Computed values

- Pb6SnSSe6 [R3m]: PBEsol0 theoretical smallest direct gap 0.879 eV
- antiperovskite Li3SeH, (111) biaxial strain, ε = +1%: DD-RSH-CAM theoretical smallest direct gap 5.500 eV